First-principles data

compound & space group & functional & magnetization M [μB per atom] \\
\hline
Na3CuF7 & Cm & r²SCAN & 0.0 \\
cerium iron titanium oxide CeFe2TiO6 & P2_1/c, monoclinic & r2SCAN+U & 0.0 \\
silver(II) sulfate & I-4, tetragonal & r²SCAN & 0.0 \\
potassium nickel plutonium bromide KNiPuBr6 & P-31c, trigonal & r2SCAN+U & 0.0 \\
Mn2NiZnN & P4/mmm & r²SCAN & 0.0 \\
plutonium zirconium boride PuZrB4 & P6/mmm, hexagonal & r²SCAN & 0.0 \\
CoPdZn2 intermetallic & P4/mmm, tetragonal & r²SCAN & 0.4 \\
NiRh14Ir intermetallic & Amm2, orthorhombic & r²SCAN & 0.0 \\
niobium vanadium telluride Nb2VTe4 & C2/m, monoclinic & r²SCAN & 0.0 \\
Co2(SO4)3 & Pbcn & r2SCAN+U & 0.0 \\
Sr12MgAu5 intermetallic & Immm, orthorhombic & r²SCAN & 0.0 \\
plutonium technetium hydride Pu2TcH6 & Fm-3m, cubic & r²SCAN & 1.2 \\
LiBa4Np3O12 & R-3 & r2SCAN+U & 0.3 \\
Y4MgFe & C2/m & r²SCAN & 0.0 \\
calcium lanthanum plutonium oxide CaLaPuO6 & P-31c, trigonal & r²SCAN & 0.0 \\
silver palladium fluoride AgPdF4 & C2/c, monoclinic & r²SCAN & 0.0 \\